Computed values

| Formula | Method | Remark | Thermochemical threshold energy at 0 K [eV] |
|---|---|---|---|
| gas-phase ion-pair formation e⁻ + GaMe2(OtBu) → GaMe(OtBu)⁺ + CH3⁻ + e⁻ | B2GP-PLYP-D3(BJ)//ωB97X-D3(BJ) | not checked against measurements | 9.37 |